At the PBEsol level, AgCuPdSn in Pmn21 shows a ΔHf of -0.20 eV per atom.
At the LDA level, CoCuAl in P3m1 (remark: doubtful: it includes the strain energy of another functional's geometry) shows a ΔHf of 0.00 eV per atom.
According to PBEsol, Sn2GeSiO8 in I-4 has a ΔHf of -1.92 eV per atom.
At the RPBE level, FeCuNi2 in P2/m (remark: doubtful: it includes the strain energy of another functional's geometry) shows a ΔHf of 0.04 eV per atom.
At the MS2 level, CsSnCl2Br perovskite in P4/mmm shows a ΔHf of -1.44 eV per atom.
According to SevenNet-0 (machine-learned potential), Ta2VN3 in P-6 has a ΔHf of -0.90 eV per atom.
According to r2SCAN, NiPtAg2Cu4 in P4/mmm (2 + 2 superlattice) (remark: doubtful: it includes the strain energy of another functional's geometry) has a ΔHf of 0.06 eV per atom.
In experiments on VO2 (P42/mnm), the formation enthalpy is -713 kJ/mol (tetragonal). According to PBEsol, rutile VO2 has a ΔHf of -2.47 eV per atom.
At the r2SCAN level, PdPtNi2Ge4 in Pm (1 + 1 superlattice) (remark: doubtful: it includes the strain energy of another functional's geometry) shows a ΔHf of -0.36 eV per atom.
At the PBE+D3(BJ) level, MoVS2TeSe in P3m1 (1 + 1 superlattice) shows a ΔHf of -0.73 eV per atom.
At the PET-OMat-S (machine-learned potential) level, CeYCu2Zn2P4 in Pc (2 + 2 superlattice) shows a ΔHf of -0.77 eV per atom.
According to optB88-vdW, an ultrathin sheet of SnBiSbTe4 (remark: doubtful: it includes the strain energy of another functional's geometry) has a ΔHf of -0.17 eV per atom.
According to PET-OMat-S (machine-learned potential), KTlTeCl6 in F-43m (1 + 1 superlattice) has a ΔHf of -1.23 eV per atom.
According to PBE, AgAuCuIn in Pmm2 (2 + 2 superlattice) has a ΔHf of 0.00 eV per atom.
According to PET-OMAD-S+D3(BJ) (machine-learned potential), Ga2ScAlAs4 in Pc (2 + 2 superlattice) has a ΔHf of -0.36 eV per atom.
At the LDA level, ScTaRuFe in P4mm (remark: doubtful: it includes the strain energy of another functional's geometry) shows a ΔHf of -0.45 eV per atom.
As measured, CsI (Pm-3m) has a formation enthalpy of -336.7 kJ/mol (B2, 298 K). According to PET-OMat-S (machine-learned potential), CsCl-type CsI in Pm-3m has a ΔHf of -1.64 eV per atom.
At the r2SCAN level, LaYLuAlO6 in R3 (1 + 1 superlattice) shows a ΔHf of -3.57 eV per atom.
According to PBEsol, HfZrCoP in Pm (1 + 1 superlattice) (remark: doubtful: it includes the strain energy of another functional's geometry) has a ΔHf of -1.01 eV per atom.
At the PBEsol level, Pt3Sn2TeS in R3m (remark: doubtful: it relaxed to a cell whose proportions differ from the given one's by over 8%) shows a ΔHf of -0.28 eV per atom.
At the PBE level, CdHgZn2Te4 in P3m1 (2 + 2 superlattice) (remark: doubtful: it includes the strain energy of another functional's geometry) shows a ΔHf of -0.36 eV per atom.
According to PBE, HfMoN2 in P-6m2 has a ΔHf of -0.92 eV per atom.
At the rev-vdW-DF2 level, MoReS2Te2 in Cm shows a ΔHf of -0.33 eV per atom.
At the MACE-MPA-0 (machine-learned potential) level, Ru2NiPtGeSi3 in Pm (2 + 2 superlattice) shows a ΔHf of -0.53 eV per atom.
At the LDA level, CsAuTe in Pmma (remark: doubtful: it includes the strain energy of another functional's geometry) shows a ΔHf of -0.67 eV per atom.
According to PET-OMat-S+D3(BJ) (machine-learned potential), SrCaH4 in P4/mmm (1 + 1 superlattice) has a ΔHf of -0.60 eV per atom.
According to LDA, AgYTe2 in I-42d has a ΔHf of -0.66 eV per atom.
According to r2SCAN, Au3CuSn4 in P2/m has a ΔHf of -0.10 eV per atom.
At the PBE level, GaBIn2P4 in P-4m2 (2 + 2 superlattice) shows a ΔHf of -0.06 eV per atom.
At the LDA level, MgGeAs2 in I-42d (remark: doubtful: it includes the strain energy of another functional's geometry) shows a ΔHf of -0.24 eV per atom.
At the PBEsol level, HfZr3C2N2 in Cmmm (1 + 1 superlattice) shows a ΔHf of -1.51 eV per atom.
At the PET-MAD-S 1.6+D3(BJ) (machine-learned potential) level, BaSrF4 in P4/mmm (1 + 1 superlattice) shows a ΔHf of -4.27 eV per atom.